| Formula | Symmetry | Theory | Elastic constant C44 [GPa] | Poisson's ratio (Hill average) | Longitudinal speed of sound in a polycrystal [km/s] | Transverse speed of sound in a polycrystal [km/s] | Elastic Debye temperature [K] |
|---|---|---|---|---|---|---|---|
| CuRbSe | P6<sub>3</sub>/mmc, #194 | PET-MAD-S 1.6 (machine-learned potential) | 17.57 | 0.238 | 3.768 | 2.210 | 245.7 |